CaAl2Sb2O7 in R-3c by the study of doping limits (r2SCAN, against HSE06's band edges) -> n-type doping limit below the conduction-band bottom 0.66 eV
Mg4Se3S in R3m, interstitial N by r2SCAN+rVV10, against HSE06's band edges -> defect's donor level, below the conduction-band bottom 2.37 eV, defect's acceptor level, above the valence-band top 2.00 eV, defect's deepest level, from the nearer band edge 1.69 eV
Ni2Ga in P63/mmc, (10-11) surface, no spin by DFT (r2SCAN) -> surface energy 1.98 J/m2
CuTaGe₂₄Si₃₂P₆ in P1, #1 by DFT (r2SCAN) -> formation energy 0.05 eV/atom
ZrHf₃N in Pmn2₁, #31 by DFT (r2SCAN) -> net magnetic moment 0.00 μB/atom
GaCo₄Ti₃ in P4/mmm, #123, elements: metals by DFT (r2SCAN) -> energy of the cheapest swap of two unlike atoms -0.40 eV
Zr₄YN₅ in I4/m, #87 by DFT (r2SCAN) (remark: 100% if the elements aren't told apart) -> share of the equilibrium shape on its main form of face 66 %
In₉Ag₂Sr₃ in Immm, #71 by DFT (r2SCAN) -> volume 26.4 Å³/atom
Pd3Te8 in R-3 by DFT (r2SCAN) -> shear modulus 29 GPa, Young's modulus 76 GPa
AlInZn₃O₆ in R3m, #160 by DFT (r2SCAN) -> binding energy of a hydrogen-like donor 50.6 meV, orbital radius of a hydrogen-like donor 14.9 Å, static permittivity that screens a point charge 9.5
Ta₃CrSe₆ in P6₃22, #182 by DFT (r2SCAN) -> volume 20.2 Å³/atom
Bi₂SrO₄ in C2/m, #12 by DFT (r2SCAN) -> formation energy -1.85 eV/atom